Simulation summary

formula; space group; functional; B0 [GPa]
Na2LiRhCl6; R3; DFT (PBEsol); 16
Cu2Pt3W; P4/mmm; PET-OMAD-S (machine-learned potential); 221
Ti2ZrHfN4; Pmm2; PET-MAD-S 1.6 (machine-learned potential); 239
HfSrP2O8; P-3; SevenNet-l3i5 (machine-learned potential); 70
Hg2Ag4CaSr5; C2/m; DFT (PBEsol); 34
Zn2Be2MgTe5; R3m; PET-OMAD-S (machine-learned potential); 48
Cd3PbSe2Te2; Amm2; PET-MAD-S 1.6 (machine-learned potential); 35
Ga2ReMnSi2; Imma; DFT (PBEsol); 196
Hg6S5Te; P3m1; DFT (PBEsol); 55
SnSc4O8; C2/m; MACE-MPA-0 (machine-learned potential); 118
CuZnHf2; P4/mmm; PET-OMAD-S (machine-learned potential); 122
NbMo2TiC2; Pm; MACE-MPA-0 (machine-learned potential); 242
GaPbTlF6; P3; DFT (PBEsol); 13
ZrTi3C2S2; P3m1; SevenNet-0 (machine-learned potential); 172
Al5Co4Si3; P-43m; DFT (PBEsol); 148
K2Al2SeS3; P1; PET-MAD-S 1.6 (machine-learned potential); 17
Ga2In2AsSb3; P3m1; PET-MAD-S 1.6 (machine-learned potential); 47
Al4CuPtRh2; R-3m; HISS; 197
NiRhCa2Ge2; P-4m2; PET-OMat-S (machine-learned potential); 59
LaYSe3; Fdd2; DFT (PBEsol); 39
Cd2Ru; P4/mmm; MACE-MPA-0 (machine-learned potential); 75
Mg2RuSc2; I4/mmm; PET-OMat-S (machine-learned potential); 58
Cu6TaTi2; P6/mmm; PET-MAD-S 1.6 (machine-learned potential); 138
AlCoIrHf; F-43m; DFT (PBEsol); 206
AlGaPN; P-4m2; r2SCAN meta-GGA; 128
MgGeS2; R-3m; PET-OMat-S (machine-learned potential); 66
WPbBaO6; P312; HSE06 hybrid DFT; 81
Sc4Ga2CN; P-3m1; DFT (PBEsol); 104
Ag2BeSiSe4; I-4; PET-OMat-S (machine-learned potential); 56
Cu2HfCa; P4/mmm; DFT (PBEsol); 75
Ru2GeZn; P4/mmm; DFT (PBEsol); 219
Cd3MgS2Te2; Pm; PET-OMAD-S (machine-learned potential); 47